crystal; symmetry; system; functional; remark; result
Ba3Au; -; thin film exposing the (11-20) face, about 14 Å thick, with Ag for the outermost Au; GGA-PBEsol; -; "mean distance to the nearest neighbour 3.464 Å; height between the outermost atoms 12.03 Å; distance from a replaced site to the nearest atom of the rest of the film 3.267 Å"
Ga3Al4P2As5; I-4m2; neutral vacant Ga site (Va_Ga) (next to 2 As and 2 P), 28-atom cell; HSE; -; "calculated widest gap near the Fermi level 1.631 eV; calculated gap between filled and empty levels 0.000 eV"
MgCo4Sn6; I-42m; -; SevenNet-l3i5 (machine-learned potential); -; "elastic constant C44 34.00 GPa; Poisson's ratio (Hill average) 0.347; longitudinal speed of sound in a polycrystal 4.036 km/s; transverse speed of sound in a polycrystal 1.952 km/s; elastic Debye temperature 245.5 K"
Ti2CSb; R-3m; -; r²SCAN+rVV10; -; volume 15.1 Å³/atom
Rb2VCl3F; Immm; -; MACE-MPA-0 (machine-learned potential); not the ground state; "shear modulus (Hill average) 12.80 GPa; Young's modulus (Hill average) 32.81 GPa; Poisson's ratio (Hill average) 0.281; longitudinal speed of sound in a polycrystal 3.686 km/s; transverse speed of sound in a polycrystal 2.032 km/s; elastic Debye temperature 226.0 K"
ZrTi2Pt4Si4; Imm2; -; HISS; -; volume 15.3 Å³/atom
Al4ZrTiO10; Amm2; neutral Al vacancy (site 1 of 2), 48-atom cell, from the pure elements; r²SCAN+D3(BJ)-ATM; -; formation energy 12.92 eV
YMnNiGe2; I-4m2; (100) surface, 8.0 Å film; HSE; -; calculated band gap 0.00 eV
Zr4GaSi; I422; In incorporated on the Ga sublattice (In_Ga), 1 in 4; mBEEF; -; density of states within about 0.4 eV of the Fermi level 0.818 states/eV per atom
In6GaN7; R-3; O incorporated on the N sublattice (O_N) (next to 6 In), 7.14% O; r²SCAN+D3(BJ)-ATM; -; "calculated widest gap near the Fermi level 0.375 eV; calculated gap between filled and empty levels 0.000 eV"
Au4FBr3; Cmm2; neutral vacant F site (Va_F), 32-atom cell, from the pure elements; r²SCAN+D3(BJ); -; formation energy 2.94 eV
Sr2Zn3Ga5; P-4m2; neutral vacant Zn site (Va_Zn) (4-fold site), 30-atom cell, from the pure elements; PET-MAD-S 1.6 (machine-learned potential); -; formation energy 0.90 eV
SrCu2Se2; P-3m1; (10-11) surface, 9.5 Å film; HSE; -; "mean distance to the nearest neighbour 2.573 Å; distance between the film's outermost nuclei 7.037 Å; shortest distance between two atoms 2.399 Å"
VSnPt2Se8; C2/m; -; r²SCAN+rVV10; doubtful: differences from other cells or methods may come from unequal k-meshes, smearings or other settings; spin polarisation near the Fermi level 40.22 %
ordered In0.5Ga0.5P0.75As0.25(11-20) slab; P3m1; 10.1 Å film; r²SCAN+D3(BJ); -; electron affinity 3.74 eV
CaMgAuAl(001) slab; C2/m; 22.7 Å film; r²SCAN; doubtful; density of states within about 0.2 eV of the Fermi level 0.483 states/eV per atom
RuIr2Co2; R-3m; -; GGA-PBEsol; -; "transverse speed of sound in a polycrystal 3.402 km/s; elastic Debye temperature 482.8 K"
ordered InSbSe0.5Te2.5; Cm; neutral vacant Te site (Va_Te) (site 3 of 5), 30-atom cell, from the pure elements; rVV10; -; formation energy 1.35 eV
LaRh2P2; I4/mmm; -; PET-OMAD-S (machine-learned potential); -; bulk modulus 152 GPa
ordered AgTe0.5S0.5; Cmc2_1; -; optB86b-vdW; doubtful: it includes the strain energy of another functional's geometry; formation energy -0.01 eV/atom
Cu2HgSiS3Se(010) slab; Cm; 7.8 Å film; r²SCAN; -; calculated smallest direct gap 1.384 eV
Au3Cu5; Cmmm; -; r²SCAN; -; density of states within about 0.4 eV of the Fermi level 0.268 states/eV per atom
Sn2Ge2RuP4; P1; -; PET-OMat-S (machine-learned potential); -; volume 20.6 Å³/atom
Cu2Si; P-62m; -; HSE12s; -; density of states within about 0.4 eV of the Fermi level 0.202 states/eV per atom